{"formula": "dissociation of an adsorbed C6 chain into 2 adsorbed CCC fragments on the Rh(211) surface", "case": "chain-C6: a chain of bare carbon atoms", "xc": "harmonic transition-state theory on optB88-vdW//rev-vdW-DF2", "remark": "the same calculation in rev-vdW-DF2 missed its lab check on barriers", "log10 of the forward rate constant in s⁻¹ (200 °C)": -0.8, "log10 of the forward rate constant in s⁻¹ (300 °C)": 1.8, "log10 of the forward rate constant in s⁻¹ (400 °C)": 3.6, "log10 of the backward rate constant in s⁻¹ (300 °C, per site at unit coverages)": 0.5}
{"formula": "[Ru(HO₂)₂(H₂O)₄]²⁺ complex in water", "case": "octahedral, singlet, ligand bound by 2 O, protonated at O ×2; ligand, in any protonation state: peroxide", "xc": "B3LYP-D4/C-PCM with 12 explicit outer waters", "mean bond length from Ru to the ligand's O [Å]": 1.832, "mean bond length from Ru to water [Å]": 2.101, "number of hydrogen bonds donated to the outer waters": 9, "number of hydrogen bonds accepted from the outer waters": 2}
{"formula": "gas-phase reaction GaCl2(OMe) → GaCl2 + OMe", "xc": "PBE0-D3(BJ)", "Ga-O distance to the leaving ligand in the reactant [Å]": 1.749, "total Wiberg-Mayer bond order to the leaving ligand": 0.87, "relaxed force constant of the bond that breaks [N/m]": 413, "Bader charge on the leaving ligand in the reactant [e]": -0.59, "electronic dissociation energy to unrelaxed fragments [kJ/mol]": 356}
{"formula": "gas-phase dissociative electron attachment e⁻ + SnCl2(NMe2)2 → SnCl2(NMe2) + NMe2⁻", "xc": "PBE0-D3(BJ)//ωB97X-D3(BJ)", "remark": "not checked against measurements", "thermochemical threshold energy at 0 K [eV]": 1.55}